DFT results

Compound  Symmetry  Theory  Remark  Result
wolframite-type ScTaO4  P2/c  DD-r2SCANH with spin-orbit coupling  -  smallest vertical gap relative to the band gap Eg, both from DD-r2SCANH 0.00 eV
CaSc4B4ON2  P-3m1  PBEsol  -  enthalpy of formation -1.53 eV/atom
CaY2S3  C2/m  r²SCAN  -  magnetic moment 0.00 μB/atom
Pt6Si5(21-3) slab  P21/m  r²SCAN  -  electron work function 5.10 eV
PtGa2V2Te7  P3m1  r2SCAN+D4  -  D_calc 6.63 g/cm3; energy relative to competing phases 31 meV per atom
Dy2RhAg  Fm-3m  r²SCAN  4f moments left out  magnetic moment 0.00 μB/atom
ScIrO3  R3c  r²SCAN  -  magnetic moment 0.00 μB/atom
K2PdTeSe  Imm2  HSE06 with spin-orbit coupling  -  HSE06 overall share of valence-band-edge spins along a single axis 99 %; ΔE_valley (VBM, HSE06) 0.000 meV; Rashba-like share of the spin pattern at the top of the valence band (HSE06 hybrid functional) 57 %
Rb2Au5In8  P-3m1  r²SCAN  -  magnetic moment 0.00 μB/atom
K6LiCu3Si2As6(10-10) slab  R32  r2SCAN+rVV10  -  surface energy γ 0.63 J m-2
NbNS  R-3m  HSE06  -  calculated bandgap 1.03 eV
Li5Pd2As(001) slab  P4/mmm  r²SCAN  -  surface energy γ 0.53 J m-2
SrZn2TiTaN5  Cc  HSE06  -  calculated direct band gap 3.74 eV; calculated band gap in the presence of spin-orbit coupling 3.67 eV; D_calc 5.86 g/cm3; energy relative to competing phases 69 meV per atom
PrNiZnAl3  P-6m2  phonons alone in r2SCAN, at 300 K  -  mean free path of conduction electrons at 300 K with the r2SCAN meta-GGA 9.1 nm
NZP-type calcium titanium phosphate  -  r²SCAN  -  magnetic moment 0.00 μB/atom
BiScS2  C2/c  r2SCAN+rVV10  -  enthalpy of formation -1.44 eV/atom